First-principles data

HSE06 predicts that the (001) orthorhombic V2Rh3 surface [Immm] (film 20.6 angstroms in thickness) has a vacuum work function of 3.89 eV.
PBEsol predicts that tetragonal CrBO4 [I-4] (remark: without LO-TO splitting) has a maximum zone-center phonon frequency (no LO-TO splitting) of 990 1/cm.
sX-LDA gives a neutral Na-on-Rb antisite in Rb2NaAsF6 [Fm-3m] (40-atom cell) a calculated largest energy gap near the Fermi level of 5.875 eV and a calculated energy gap between occupied and unoccupied states of 5.875 eV.
TPSS predicts that a neutral Rh vacancy (5-fold site) in ZrRh6Ge4 [P-6m2] (33-atom cell) has a DOS near EF (about ±0.4 eV) of 0.463 states/eV per atom.
EAM (force field) gives tetragonal Pt8Cu [I4/mmm] an elastic constant C44 of 91.52 GPa, a highest Γ-point phonon frequency of the simulation cell of 183.6 1/cm, a Poisson's ratio from the Hill-averaged bulk and shear moduli of 0.381, a polycrystalline P-wave velocity of 4.276 km/s, a shear sound speed (polycrystalline) of 1.875 km/s and an elastic Debye temperature θD of 258.1 K.
LDA gives orthorhombic Pt6Ni5Si [Cmmm] a DOS near EF (about ±0.4 eV) of 1.413 states/eV per atom, a spin polarization ratio near the Fermi energy of -30.59 % and a largest on-site spin moment of 0.614 μB.
PBEsol predicts that a film with its surfaces parallel to the (010) planes of Co5Pt6Cu (~11 Å thick ({110} of the parent tetragonal lattice)) has a cell length a of 3.773 angstrom, a lattice parameter b of 7.285 angstrom, an average distance from each atom to its closest neighbor of 2.554 angstrom and a distance between the outermost atomic planes of 9.455 angstrom.
rMS-RPBEl predicts that the (110) tetragonal Zr4RuRh surface [P4/mmm] (film 4.6 angstroms in thickness) (remark: doubtful: it includes the strain energy of another functional's geometry) has a γ_surf of 1.69 J/m².
r²SCAN+D4 predicts that a V_Al⁰ center (next to 2 Ag and 10 Cu) in orthorhombic Ag2Cu7Al3 [Imm2] (36-atom cell, chemical potentials of the pure elements) (remark: doubtful: it includes the strain energy of another functional's geometry) has a formation enthalpy of 1.90 eV.
LDA gives the (110) surface of YAgCuIn [F-43m] (9.5 Å film) (remark: doubtful: it includes the strain energy of another functional's geometry) a γ_surf of 1.38 J/m².
TM predicts that the (001) rock-salt CrN surface (film 6.1 angstroms in thickness) (remark: not the ground state) has a γ_surf of 1.69 J/m².
r²SCAN gives monoclinic CsRbAg6S4 [C2/m] a bulk modulus of 13 GPa.
r²SCAN predicts that Pt substituting for Ni in MgNi2P2 [I4/mmm] (1 in 10) has a DOS near EF (about ±0.4 eV) of 0.396 states/eV per atom.
optB88-vdW gives PtCu4Ga [P-3m1] (remark: doubtful: it includes the strain energy of another functional's geometry) an enthalpy of formation of -0.10 eV/atom.
PBEsol predicts that the (11-20) trigonal Cd2HgS3 surface [P3m1] (film 8.3 angstroms in thickness) has a calculated energy band gap of 1.28 eV.
revTPSS predicts that a V_Te⁰ center (site 1 of 2) in hexagonal CaMo6Te6 [P-6] (26 atoms/cell) has a calculated energy gap between occupied and unoccupied states of 0.023 eV.